Calculated properties

1. 7.6×10²⁰ cm⁻³ Bi-doped SiC (polytype 3C, F-43m, C-site dopant fraction 1.56%), periodic array of neutral dopants, at the undoped r2SCAN lattice, no spin-orbit coupling: LAK on r2SCAN geometries (remark: not checked against measurements) spectral weight kept by the unfolded band (at the Fermi surface) 68 %, share of the band on Bi (at the Fermi surface) 4.3 %, share of the band on the replaced atom before doping (at the Fermi surface) 0.4 %
2. SnO$_{2}$:As (P42/mnm, 4.17% of the Sn sublattice, [As] = 1.1×10²¹ cm⁻³), periodic array of neutral dopants, at the undoped r2SCAN lattice, no spin-orbit coupling: LAK on r2SCAN geometries (remark: not checked against measurements) spectral weight kept by the unfolded band (at the Fermi surface) 65 %, share of the band on As (at the Fermi surface) 15 %, share of the band on the replaced atom before doping (at the Fermi surface) 2.3 %
3. In-doped Si (Fd-3m, 3.12 at.% substitutional In, 1.5×10²¹ cm⁻³), periodic array of neutral dopants, at the undoped r2SCAN lattice, no spin-orbit coupling: HSE06 on r2SCAN geometries (remark: not checked against measurements) spectral weight kept by the unfolded band (at the Fermi surface) 64 %, share of the band on In (at the Fermi surface) 13 %, share of the band on the replaced atom before doping (at the Fermi surface) 3.1 %
4. 3C-SiC (F-43m) containing 1.5×10²¹ cm⁻³ of substitutional Te_C (3.12% of the C sublattice), periodic array of neutral dopants, at the undoped r2SCAN lattice, no spin-orbit coupling: LAK on r2SCAN geometries (remark: not checked against measurements) spectral weight kept by the unfolded band (at the Fermi surface) 51 %, share of the band on Te (at the Fermi surface) 5.7 %, share of the band on the replaced atom before doping (at the Fermi surface) 0.9 %
5. P6₃mc phase of GaN with 2.08% of its gallium atoms replaced by cadmium (9.2×10²⁰ cm⁻³), periodic array of neutral dopants, at the undoped r2SCAN lattice, no spin-orbit coupling: TASK on r2SCAN geometries (remark: not checked against measurements) spectral weight kept by the unfolded band (at the Fermi surface) 64 %, share of the band on Cd (at the Fermi surface) 6.2 %, share of the band on the replaced atom before doping (at the Fermi surface) 0.5 %
6. 4.5×10²⁰ cm⁻³ Bi-doped SiC (polytype 3C, F-43m, C-site dopant fraction 0.926%), periodic array of neutral dopants, at the undoped r2SCAN lattice, no spin-orbit coupling: LAK on r2SCAN geometries (remark: not checked against measurements) spectral weight kept by the unfolded band (at the Fermi surface) 60 %, share of the band on Bi (at the Fermi surface) 3.6 %, share of the band on the replaced atom before doping (at the Fermi surface) 0.2 %
7. SnO2 (P42/mnm) with H on 3.12% of the O sites (1.7×10²¹ cm⁻³), periodic array of neutral dopants, at the undoped r2SCAN lattice, no spin-orbit coupling: TASK on r2SCAN geometries (remark: not checked against measurements) spectral weight kept by the unfolded band (at the Fermi surface) 65 %, share of the band on H (at the Fermi surface) 0.8 %, share of the band on the replaced atom before doping (at the Fermi surface) 1.5 %
8. Si$_{3}$Ge (P-4m2) with a substitutional In concentration of 1.9×10²⁰/cm³ (1.56% of Ge lattice sites), ordered alloy, periodic array of neutral dopants, at the undoped r2SCAN lattice, no spin-orbit coupling: r²SCAN (remark: not checked against measurements) spectral weight kept by the unfolded band (at the Fermi surface) 67 %, share of the band on In (at the Fermi surface) 5.1 %, share of the band on the replaced atom before doping (at the Fermi surface) 0.6 %
9. SiGe (F-43m) at a substitutional Bi doping level of 7.3×10²⁰ cm⁻³ (Si-site dopant fraction x = 3.12%), ordered alloy, periodic array of neutral dopants, at the undoped r2SCAN lattice, no spin-orbit coupling: LAK on r2SCAN geometries (remark: not checked against measurements; the band is ill-defined at some k-points) spectral weight kept by the unfolded band (at the Fermi surface) 61 %, share of the band on Bi (at the Fermi surface) 8.3 %, share of the band on the replaced atom before doping (at the Fermi surface) 1.5 %
10. ZnO (P63mc) with I on 6.25% of the O sites (2.6×10²¹ cm⁻³), periodic array of neutral dopants, at the undoped r2SCAN lattice, no spin-orbit coupling: TASK on r2SCAN geometries (remark: not checked against measurements) spectral weight kept by the unfolded band (at the Fermi surface) 63 %, share of the band on I (at the Fermi surface) 1.4 %, share of the band on the replaced atom before doping (at the Fermi surface) 3.6 %
11. In2O3 (Ia-3) with Nb on 6.25% of the In sites (1.9×10²¹ cm⁻³), periodic array of neutral dopants, site beside 6 O, at the undoped r2SCAN lattice, site symmetry 2, no spin-orbit coupling: TASK on r2SCAN geometries (remark: not checked against measurements; another form is close in energy, and other methods may prefer it) spectral weight kept by the unfolded band (at the Fermi surface) 75 %, share of the band on Nb (at the Fermi surface) 14 %, share of the band on the replaced atom before doping (at the Fermi surface) 3.3 %
12. heavily tantalum-doped In$_{2}$O$_{3}$ (Ia-3) with 6.25% indium-site substitution (1.9×10²¹ cm⁻³), periodic array of neutral dopants, site beside 6 O, at the undoped r2SCAN lattice, site symmetry 2, no spin-orbit coupling: HSE06 on r2SCAN geometries (remark: not checked against measurements; another form is close in energy, and other methods may prefer it; the band is ill-defined at some k-points) spectral weight kept by the unfolded band (at the Fermi surface) 66 %, share of the band on Ta (at the Fermi surface) 13 %, share of the band on the replaced atom before doping (at the Fermi surface) 3.2 %
13. 3C-SiC (F-43m) containing 1.5×10²¹ cm⁻³ of substitutional Bi_C (3.12% of the C sublattice), periodic array of neutral dopants, at the undoped r2SCAN lattice, no spin-orbit coupling: r²SCAN (remark: not checked against measurements) spectral weight kept by the unfolded band (at the Fermi surface) 70 %, share of the band on Bi (at the Fermi surface) 5.9 %, share of the band on the replaced atom before doping (at the Fermi surface) 0.9 %
14. 2H polytype of MoS$_{2}$ (P63/mmc) with arsenic replacing 6.25% of the sulfur (2.3×10²¹ dopant atoms per cm³), bulk layered crystal, periodic array of neutral dopants, at the undoped r2SCAN+rVV10 lattice, no spin-orbit coupling: TASK on r2SCAN+rVV10 geometries (remark: not checked against measurements; the band is ill-defined at some k-points) spectral weight kept by the unfolded band (at the Fermi surface) 59 %, share of the band on As (at the Fermi surface) 9.6 %, share of the band on the replaced atom before doping (at the Fermi surface) 2.3 %
15. SiGe (F-43m) at a substitutional Bi doping level of 3.7×10²⁰ cm⁻³ (Si-site dopant fraction x = 1.56%), ordered alloy, periodic array of neutral dopants, at the undoped r2SCAN lattice, no spin-orbit coupling: LAK on r2SCAN geometries (remark: not checked against measurements) spectral weight kept by the unfolded band (at the Fermi surface) 63 %, share of the band on Bi (at the Fermi surface) 9.0 %, share of the band on the replaced atom before doping (at the Fermi surface) 0.7 %
16. As-doped 2H-MoTe$_{2}$ (P63/mmc) with 2.08% of Te sites substituted (5.4×10²⁰ cm⁻³), bulk layered crystal, periodic array of neutral dopants, at the undoped r2SCAN+rVV10 lattice, no spin-orbit coupling: TASK on r2SCAN+rVV10 geometries (remark: not checked against measurements) spectral weight kept by the unfolded band (at the Fermi surface) 55 %, share of the band on As (at the Fermi surface) 7.7 %, share of the band on the replaced atom before doping (at the Fermi surface) 0.6 %
17. InGaZnO$_{4}$ in the R3m structure with 11.1% Ta occupancy of the In positions (dopant density 1.4×10²¹ cm⁻³), crystal with Ga and Zn in separate layers, periodic array of neutral dopants, at the undoped r2SCAN lattice, no spin-orbit coupling: HSE06 on r2SCAN geometries (remark: not checked against measurements) spectral weight kept by the unfolded band (at the Fermi surface) 64 %, share of the band on Ta (at the Fermi surface) 18 %, share of the band on the replaced atom before doping (at the Fermi surface) 1.9 %
18. ZnO (P63mc) with B on 6.25% of the Zn sites (2.6×10²¹ cm⁻³), periodic array of neutral dopants, at the undoped r2SCAN lattice, no spin-orbit coupling: HSE06 on r2SCAN geometries (remark: not checked against measurements) spectral weight kept by the unfolded band (at the Fermi surface) 65 %, share of the band on B (at the Fermi surface) 3.1 %, share of the band on the replaced atom before doping (at the Fermi surface) 2.7 %
19. 2H polytype of MoTe$_{2}$ (P63/mmc) with niobium replacing 12.5% of the molybdenum (1.6×10²¹ dopant atoms per cm³), bulk layered crystal, periodic array of neutral dopants, at the undoped r2SCAN+rVV10 lattice, no spin-orbit coupling: TASK on r2SCAN+rVV10 geometries (remark: not checked against measurements; the band is ill-defined at some k-points) spectral weight kept by the unfolded band (at the Fermi surface) 70 %, share of the band on Nb (at the Fermi surface) 11 %, share of the band on the replaced atom before doping (at the Fermi surface) 10 %
20. Al-doped 4H-SiC (P6₃mc, 3.0×10²¹ cm⁻³, 6.25% of Si sites substituted), periodic array of neutral dopants, site beside 4 C (hexagonal), at the undoped r2SCAN lattice, site symmetry 3m, no spin-orbit coupling: TASK on r2SCAN geometries (remark: not checked against measurements; another form is close in energy, and other methods may prefer it) spectral weight kept by the unfolded band (at the Fermi surface) 68 %, share of the band on Al (at the Fermi surface) 6.8 %, share of the band on the replaced atom before doping (at the Fermi surface) 1.7 %
21. In-doped Si$_{3}$Ge (P-4m2, 1.5×10²¹ cm⁻³, 12.5% of Ge sites substituted), ordered alloy, periodic array of neutral dopants, at the undoped r2SCAN lattice, no spin-orbit coupling: r²SCAN (remark: not checked against measurements) spectral weight kept by the unfolded band (at the Fermi surface) 66 %, share of the band on In (at the Fermi surface) 12 %, share of the band on the replaced atom before doping (at the Fermi surface) 4.2 %
22. In-doped 4H-SiC (P6₃mc, 1.0×10²¹ cm⁻³, 2.08% of Si sites substituted), periodic array of neutral dopants, site beside 4 C (hexagonal), at the undoped r2SCAN lattice, site symmetry 3m, no spin-orbit coupling: TASK on r2SCAN geometries (remark: not checked against measurements; another form is close in energy, and other methods may prefer it) spectral weight kept by the unfolded band (at the Fermi surface) 65 %, share of the band on In (at the Fermi surface) 7.3 %, share of the band on the replaced atom before doping (at the Fermi surface) 0.5 %